Task: estimate the r2SCAN+rVV10 result for the band of the O-H stretch of OH bonded to Hf (one mode per cell) at the reacting site after the step O-Hf(OMe)3* + H2O → O-Hf(OH)(OMe)2* + MeOH (earlier: Hf(OMe)4 monomer binds at O-H and loses OMe as MeOH) on hydroxylated α-cristobalite SiO2(101) (single silanols, 4.9 OH/nm²) (1.6 nm² cell) (remark: the product may have lower forms).
Answer: mean length of the bonds involved in the stretch 0.962 angstrom and longitudinal Cartesian force constant between the bonded atoms 49.9 eV/Å²